Computed values

1. marcasite-type ruthenium diphosphide (Pnnm, no. 58), P vacancy, in the growth that favours it most: r2SCAN with HSE06 band edges formation energy ΔEf with the Fermi level at the center of the bandgap 3.27 eV